DFT results

self-trapped holes (a peroxide at charge +2) in amorphous In-Ga-Zn oxide (In:Ga:Zn = 1:4:1), on atoms within a few Å of an O site at the top of the valence band, originally bonded to Ga at 1.90 Å, Zn at 1.91 Å, Zn at 1.98 Å, Fermi level at the conduction band minimum, against the perfect film by HSE06 (relaxed in HSE06) (remark: a learned potential made the glass; not checked against measurements, and a related check on crystals missed; one site in one model; includes a lasting rearrangement of the glass) => E^f (q = +2) 4.74 eV, E^f (q = +1) 2.54 eV
(2×1)-reconstructed Si(100) surface with each dimer atom capped by one Cl, F atom (in C2HF3O2; bonded to C; one of 3 alike) of reacted CF3COOH (inserted into a surface Si-Si bond), areal coverage of 0.85 per square nanometer by HSE06 ΔSCF on r2SCAN+rVV10 geometries (remark: not checked against measurements; other products may be lower) => F 1s XPS chemical shift referenced to the F atom bonded to C in the free CF$_{3}$COOH molecule -1.46 eV
pristine Mo(110), reaction Mo(NtBu)2(NMe2)2 → Mo(NtBu)2(NMe2)* + NMe2* (Mo(NtBu)2(NMe2)2 = bis(tert-butylimido)bis(dimethylamido)molybdenum) at a full inhibitor layer of (dimethylamino)trimethylsilane (bound by SiMe3(NMe2) → SiC5H14N* + ½ H2; 2.0 per nm²), slab cell with a surface area of 1.54 nm² by r2SCAN+rVV10 (remark: the inhibitors move aside, over an unknown barrier) => net Bader charge of the reacting N atom at the TS -1.16 e
4H-SiC, Si-on-C antisite defect neighboring O in an interstitial position, 4H polytype, charge +2, C1 symmetry, local vibrational mode: the 5th highest of 5, shared by the defect's O and Si, in a phonon gap by DFT (r2SCAN) => fraction of the mode's kinetic energy localized on the defect's O atom 0.37, fraction of the mode's kinetic energy localized on the defect's Si atom 0.19, E$_{kin}$(atom)/E$_{kin}$(mode) for one Si at 2.19 Å from the defect Si 0.08, E$_{kin}$(atom)/E$_{kin}$(mode) for one Si at 2.10 Å from the defect Si 0.03, squared amplitude of the normalized mass-weighted eigenvector on a C atom 2.32 Å from the defect Si 0.03, squared amplitude of the normalized mass-weighted eigenvector on a C atom 2.04 Å from the defect Si 0.02
one Cl atom replacing one O atom in a-Ga$_{2}$O$_{3}$, at an O site with original Ga–O bond lengths of 1.83, 1.91 and 1.92 Å by hybrid DFT (HSE06) (remark: a learned potential made the glass; not checked against measurements; one site in one model) => energy change on filling the oxygen vacancy from ½Cl$_{2}$ (charge 0 before and +1 after, Fermi level at the conduction band edge, negative if favourable) -0.94 eV, energy change on filling the oxygen vacancy from ½Cl$_{2}$ (charge +2 before and +1 after, Fermi level at the conduction band edge, negative if favourable) -2.29 eV
polar orthorhombic Hf$_{0.5}$Zr$_{0.5}$O$_{2}$ (space group 29) with cation-site Ga at 6.25% and compensating O vacancies on 1.56% of the O sublattice, (001) thin film under -1% biaxial strain, one quasirandom Hf$_{15}$Zr$_{15}$Ga$_{2}$O$_{63}$ supercell by r2SCAN+rVV10 (remark: not checked against measurements) => unit-cell parameter a 5.191 angstrom, lattice constant b 4.977 angstrom, lattice parameter c 5.091 angstrom
amorphous In-Ga oxide (In:Ga = 1:5), O atom (bonded to 1 In and 2 Ga at 1.85 to 2.16 Å), defect-free, quenched sample 2 by DFT (r2SCAN) (remark: such values missed their lab check; a learned potential made the glass) => NQCC C_Q for ¹⁷O 5.65 MHz, electric field gradient asymmetry parameter 0.52
ZrO$_{2}$ (polar orthorhombic, No. 29) doped with Y and Nb on 3.12% and 3.12% of the cation sites respectively, 0 GPa, Zr$_{30}$YNbO$_{64}$ quasirandom supercell, single configuration by DFT (LDA) => ⟨ε^S⟩, static relative permittivity 24.9, κ along the long axis a (static, fixed strain) 21.6, static relative permittivity ε$_{r}$ along the b axis at constant strain 27.2, clamped static relative permittivity along the polar axis c 25.9
pristine Ru(0001), bis(cyclopentadienyl)ruthenium adsorbed on a full inhibitor layer of trimethoxy(propyl)silane (bound by Si(nPr)(OMe)3 → SiC6H15O3* + ½ H2; 1.9 per nm²), 1.57 nm² periodic slab, gas held at 10 Pa by transition-state theory on optB88-vdW//r2SCAN+rVV10 (remark: not checked against measurements; with estimated vibrations) => log10 of the equilibrium fractional coverage of the molecular (non-dissociated) precursor state at 250 °C, ignoring its reactions -4.9
gaseous bis(1-dimethylamino-2-methyl-2-propoxo)germanium (Ge(dmamp)2), N atom (bonded to 3 C), isolated molecule by r2SCAN on r2SCAN+rVV10 geometries => ground-state Bader charge of N -1.13 e, Bader charge of N with the core hole (hole charge included) -1.15 e
Zr$_{2}$SnC MAX phase (P6$_{3}$/mmc), r2SCAN lattice parameters and atomic positions by DFT (r2SCAN) => average carrier speed at the Fermi level 7.23 ×10⁵ m/s
BN (F-43m), vacancy of B next to a vacancy of N, charge +1, spin 1/2, about Cs symmetry by hybrid DFT (HSE06) => spin population summed over all B atoms -0.02 electrons, spin population summed over all N atoms 1.02 electrons
wurtzite Al$_{0.75}$Sc$_{0.25}$N doped with Si (6.25% of cation sites), charge-compensated by cation vacancies (2.08% of cation sites), (0001) thin film under -3% biaxial strain, one quasirandom Al$_{32}$Sc$_{12}$Si$_{3}$N$_{48}$ supercell by r2SCAN+rVV10 (remark: not checked against measurements) => ε$_{⊥}$(0) relative to c at fixed strain 9.07, static k value along c at fixed strain 11.31
near-interfacial H_i defect in an a-HfO$_{2}$/a-InGaZnO$_{4}$ stack, distance to interface 1 = 1.9 Å, in a-InGaZnO$_{4}$, CN(O) = 1 at q = +1, CN(O) = 1 at q = -1 by DFT (r2SCAN) (remark: one site in one model; shallow levels aren't counted; its depth differs with its charge) => thermodynamically stable charge state for all Fermi levels in the gap of amorphous InGaZnO$_{4}$ 1 e
short-circuited W(110)/Pca2_1-Hf$_{0.5}$Zr$_{0.5}$O$_{2}$(001)/W(110) heterostructure, 8 cation planes thick, ordered alloy, at -1% biaxial strain, bcc W strained to fit the film, abrupt single-domain model, polarization counted from cubic fluorite, at the interface that the polarization points toward by r2SCAN+rVV10 (remark: not checked against measurements) => interface distance d from the film's terminal cations to the electrode's first atomic layer 2.56 angstrom, buckling of the first electrode layer 0.32 angstrom, area-normalized Bader charge of the adjacent half-electrode -0.12 e/nm², average net charge on the film's outermost oxygen atoms from Bader analysis -1.26 e, height of the film's outermost O atom relative to its last cation plane 0.90 angstrom
the Ni vacancy on Ni/Si-terminated fluorite NiSi2(110), ideal cut by PBEsol + transition-state theory with r2SCAN vibrations (remark: the same calculation in r2SCAN missed its lab check on pure metals' adatoms; its lowest form is Si vacancy plus Si on Ni's site; which defect holds an off-stoichiometry is unsure; a lower path may exist; this ideal face wouldn't be stable in equilibrium) => log10 of the surface diffusion coefficient for mass transport times layer thickness, δD_s in cm³/s, at 100 °C along [-110] for the stoichiometric crystal -30.1, log10 of the surface diffusion coefficient for mass transport times layer thickness, δD_s in cm³/s, at 300 °C along [-110] for the stoichiometric crystal -23.1, log10 of the surface diffusion coefficient for mass transport times layer thickness, δD_s in cm³/s, at 400 °C along [-110] for the stoichiometric crystal -21.1
the reaction COH* → OH* + C* on Si-terminated hexagonal MoSi2(10-11) by harmonic transition-state theory on RPBE//rev-vdW-DF2 => log10(k$_{f}$/s⁻¹) at 200 °C 3.2, log10(k$_{f}$/s⁻¹) at 300 °C 4.8, log10(k$_{f}$/s⁻¹) at 400 °C 6.0, log10(k$_{rev}$/s⁻¹) at 300 °C, per site at unit coverages -5.8
pristine W(110), MoCl5 adsorbed on a full inhibitor layer of pentanenitrile (bound by BuCN → C5H8N* + ½ H2; 2.7 per nm²), slab cell with a surface area of 1.48 nm² by optB88-vdW//r2SCAN+rVV10 (remark: not checked against measurements) => molecular adsorption energy (negative if bound) -1.75 eV
a-InGaZnO (In:Ga:Zn = 1:2:1), O atom (bonded to 1 In and 3 Zn at 1.94 to 2.15 Å), no defects, quench #3 by LAK on r2SCAN geometries (remark: such values missed their lab check; a learned potential made the glass) => NQCC C_Q for ¹⁷O -1.55 MHz
the gas-phase dissociative ionization e⁻ + ZrCl(NH2)2 → ZrCl(NH2)⁺ + NH2 + 2 e⁻ by CCSD(T)//ωB97X-D3(BJ) (remark: not checked against measurements) => thermochemical threshold at 0 K 11.20 eV
O_i defect in amorphous In-Zn oxide, cation ratio In:Zn = 1:3, at a site where it rests at charge 0 as a peroxide ion, with O bonded to Zn at 1.98 Å, In at 2.18 Å, and O bonded to Zn at 1.94 Å, Zn at 2.08 Å, In at 2.27 Å by DFT (r2SCAN) (remark: a learned potential made the glass; not checked against measurements, and a related check on crystals missed; a single hole may be bound too weakly; one site in one model; includes a lasting rearrangement of the glass) => E$_{c}$ − ε(-1/0) 0.42 eV, ε(-1/0) − E$_{v}$ 0.55 eV
YRu2P2 (I4/mmm), r2SCAN structure by hybrid DFT (HSE06) => G/A (ballistic) across (001) 0.541 ×10¹⁵ S/m², G/A (ballistic) across (100) 0.382 ×10¹⁵ S/m², G/A (ballistic) across (110) 0.358 ×10¹⁵ S/m², G/A (ballistic) across (101) 0.415 ×10¹⁵ S/m², G/A (ballistic) across (111) 0.385 ×10¹⁵ S/m²
HN(CH3)2 adsorbed on N-terminated ε-TaN(10-11) by detailed balance with unit sticking on RPBE//rev-vdW-DF2 (remark: the same calculation in rev-vdW-DF2 missed its lab check on binding energies) => log10 k$_{des}$(200 °C) in s⁻¹ 6.0, log10 k$_{des}$(300 °C) in s⁻¹ 7.8, log10 k$_{des}$(400 °C) in s⁻¹ 9.1
oxygen vacancy in low-density amorphous InGaZnO$_{4}$ (5.24 g/cm³), number of atoms: 168, sample index: 1, Fermi level: CBM, reference: ½O$_{2}$ by DFT (r2SCAN) (remark: a learned potential made the glass; not checked against measurements; corrected for the glass's own relaxation) => ΔE$_{f}$(min) + ΔE$_{m}$(long-range) for charge state +2 3.74 eV
hydroxylated monoclinic ZrO2(-111), with 4.5 bridging OH per nm², full inhibitor layer of butylphosphonic acid (bound by BuPO3H2 + OH* → PC4H10O3* + H2O), 1.33 nm² cell, 4.5 molecules per nm² by r2SCAN+rVV10 (remark: some protons have moved) => covered area fraction (van der Waals spheres) 0.98, largest pinhole diameter 0.8 angstrom, average elevation of the molecules' outermost atoms above the surface 6.8 angstrom
an O vacancy with added 2 H near the interface of amorphous Al2O3 on amorphous In3GaZn2O8, 6.7 Å into the amorphous In3GaZn2O8 from interface 2 by HISS (remark: one site in one model; the defect moves or rebonds away from this site; a lower structure may be missing; the passivant doesn't stay bonded at the defect; not checked against measurements) => binding energy of 2 H relative to free atoms (positive = bound), in charge state +2 before and after 4.65 eV, energy required to remove 2 H as free atoms, with E$_{F}$ at the CBM of amorphous In$_{3}$GaZn$_{2}$O$_{8}$ 4.65 eV
Ru$_{4}$Al$_{3}$B$_{2}$ (P4/mmm), r2SCAN lattice parameters and atomic positions by r2SCAN + Boltzmann transport with a constant relaxation time (remark: this method missed its lab check on Hall coefficients for a constant mean free path; the mean Hall coefficient's sign depends on the scattering that is assumed; so anisotropic that a polycrystal's value can lie far from the mean) => low-field ordinary Hall constant at 295 K for a field applied along the a direction (positive if hole-like) 2.30 ×10⁻¹⁰ m³/C, ordinary weak-field Hall coefficient at 295 K with the field along the c axis (negative for electron-like carriers) 0.394 ×10⁻¹⁰ m³/C, direction-averaged ordinary low-field Hall coefficient R$_{H}$ at 295 K (negative for electrons) 1.66 ×10⁻¹⁰ m³/C
baddeleyite-type HfO$_{2}$, Mg substitutional on Hf, defects of charge -2 at 1×10²⁰ cm⁻³, no scattering by free electrons or holes, mean over crystal directions by r2SCAN + T-matrix and Boltzmann transport (remark: this method missed its lab check on dopants that give free carriers; the defect's scattering is probably a little low; the host's anharmonic force constants fit less well than usual) => lattice thermal conductivity at room temperature with defect scattering from force-constant changes only 10.0 W m-1 K-1
the first transition state in the aqueous cleavage of the Ge-Ge bond of Ge(GeH3)(OH)2-GeH3 (a cluster model of germanium) by OH⁻, 3 further explicit waters, etchant at 1 mol/L, associative path; at this point: Ge-O forms and H transfer by ωB97M-V/SMD//B3LYP-D4 => Wiberg bond index of the Ge–Ge bond to the leaving group 0.94, q$_{IAO}$(central Ge) 0.91 e, IAO charge on the leaving Ge 0.25 e, Ge-O Wiberg bond order (forming bond) 0.13
(10-14) facet of NiCl$_{2}$, reaction Ni(tfac)* + Cl* → Ni vacancy + NiCl(tfac)(g) (tfac = trifluoroacetylacetonate) at a top Ni atom (originally bonded to 5 Cl), A = 1.44 nm² per surface cell by HSE06-D3(BJ)//r2SCAN+rVV10 (remark: not checked against measurements) => desorption energy of the volatile etch product 2.77 eV
w-Al$_{0.75}$Sc$_{0.25}$N:La with La at 4.17% of cation sites, fully relaxed, single Al$_{34}$Sc$_{12}$La$_{2}$N$_{48}$ SQS, single domain by DFT (r2SCAN) (remark: not checked against measurements) => second-order elastic constant C11 302 GPa, second-order elastic constant C12 140 GPa, second-order elastic constant C13 121 GPa, second-order elastic constant C33 253 GPa, second-order elastic constant C44 93 GPa
β-Si$_{3}$N$_{4}$(0001) with 6.0 NH$_{2}$ and 6.0 NH per nm², after replacing 0.7 NH$_{2}$ per nm² by Br, A = 1.50 nm² per surface cell by rev-vdW-DF2//r2SCAN+rVV10 => ΔE$_{vac}$ vs. the unmodified surface (referenced to the potential deep in the slab) 0.32 eV